Simulation summary

- InGaZnO₄ (amorphous, quench rate = 3 K/ps), O atom (bonded to 1 Ga and 3 Zn; 2.69 Å from the defect) at an O vacancy holding two H (charge 0; as two H on metals; the missing O was bonded to 2 In and 1 Zn; nearest metals In at 2.0 Å, In at 2.1 Å, Zn at 2.2 Å, Ga at 2.9 Å and Zn at 3.3 Å): r²SCAN (remark: such values missed their lab check; a learned potential made the glass) ¹⁷O quadrupolar coupling constant C_Q 2.65 MHz, ηQ 0.63
- amorphous 10:1:1 indium-gallium-zinc oxide, O atom (bonded to 3 In and 1 Ga; 2.97 Å from the defect) at an O vacancy (charge 0; the missing O was bonded to 4 In; nearest metals In at 1.7 Å, In at 2.3 Å, In at 2.6 Å, In at 2.7 Å and Ga at 3.4 Å): HSE06 on r2SCAN geometries (remark: such values missed their lab check; a learned potential made the glass; it may ionize in a larger cell) ¹⁷O quadrupolar coupling constant C_Q 1.27 MHz
- amorphous In-Zn-O with In:Zn = 1:1, O atom (bonded to 3 In and 1 Zn at 1.90 to 2.32 Å), quenched sample no. 4, free of defects: r2SCAN with semicore states (remark: such values missed their lab check; a learned potential made the glass) ¹⁷O quadrupolar coupling constant C_Q -2.68 MHz
- amorphous 1:3:2 indium-gallium-zinc oxide, O atom (bonded to 2 Ga and 1 Zn; 3.10 Å from the defect) at an O vacancy (charge +2; the missing O was bonded to 2 Ga and 1 Zn; nearest metals Ga at 2.3 Å, Zn at 2.7 Å, Ga at 3.2 Å, Ga at 3.4 Å and Zn at 3.5 Å): HSE06 on r2SCAN geometries (remark: such values missed their lab check; a learned potential made the glass) ¹⁷O quadrupolar coupling constant C_Q -4.73 MHz
- amorphous In-Ga-Zn oxide (In:Ga:Zn = 4:2:3), O atom (bonded to 2 In and 2 Zn; 3.97 Å from the defect) at interstitial H (charge -1; as H on metal; nearest metals Zn at 1.7 Å, In at 2.0 Å, Ga at 2.5 Å, Zn at 3.0 Å and In at 3.1 Å): LAK on r2SCAN geometries (remark: such values missed their lab check; a learned potential made the glass; usually not the lowest form at this charge; includes a lasting rearrangement of the glass) ¹⁷O quadrupolar coupling constant C_Q 2.24 MHz
- amorphous In-Ga-Zn oxide (In:Ga:Zn = 2:2:1), O atom (bonded to 4 In and 1 Ga; 3.06 Å from the defect) at interstitial H (charge -1; as H on metal; nearest metals Zn at 1.6 Å, In at 2.1 Å, Ga at 2.7 Å, In at 2.8 Å and In at 3.3 Å): HSE06 on r2SCAN geometries (remark: such values missed their lab check; a learned potential made the glass; usually not the lowest form at this charge; includes a lasting rearrangement of the glass) ¹⁷O quadrupolar coupling constant C_Q 2.26 MHz
- amorphous 1:2:1 indium-gallium-zinc oxide, O atom (bonded to 2 In, 1 Ga and 1 Zn; 3.81 Å from the defect) at an O vacancy (charge +2; the missing O was bonded to 2 In and 1 Ga; nearest metals In at 2.4 Å, Ga at 2.6 Å, Ga at 2.8 Å, In at 3.0 Å and Ga at 3.2 Å): r²SCAN (remark: such values missed their lab check; a learned potential made the glass) ¹⁷O quadrupolar coupling constant C_Q 1.08 MHz, ηQ 0.13
- amorphous 5:1:3 indium-gallium-zinc oxide, O atom (bonded to 2 In, 1 Ga and 1 Zn; 2.82 Å from the defect) at an O vacancy holding two H (charge +2; as one H on metal and a hydroxyl; the missing O was bonded to 3 In and 1 Ga; nearest metals Ga at 1.8 Å, In at 2.3 Å, In at 2.3 Å, In at 2.3 Å and In at 3.5 Å): LAK on r2SCAN geometries (remark: such values missed their lab check; a learned potential made the glass) ¹⁷O quadrupolar coupling constant C_Q 2.13 MHz
- amorphous Ga-Zn oxide (Ga:Zn = 1:1), O atom (bonded to 1 Ga and 2 Zn at 1.81 to 1.95 Å), defect-free, quenched sample 1: r2SCAN with semicore states (remark: such values missed their lab check; a learned potential made the glass; the sign means little, as η is near 1) ¹⁷O quadrupolar coupling constant C_Q -4.62 MHz
- amorphous In-Zn oxide (In:Zn = 1:2), O atom (neighbours Zn at 1.89 Å (which has 4 O), Zn at 1.89 Å (4 O), In at 2.03 Å (5 O); 2.69 Å from the defect) at an O vacancy holding one H (charge +1; as H on metal; the missing O was bonded to 1 In and 3 Zn; nearest metals Zn at 1.6 Å, Zn at 2.3 Å, In at 2.3 Å, Zn at 2.9 Å and Zn at 3.6 Å): HSE06 on r2SCAN geometries (remark: such values missed their lab check; a learned potential made the glass; includes a lasting rearrangement of the glass) ¹⁷O quadrupolar coupling constant C_Q 5.62 MHz, ηQ 0.25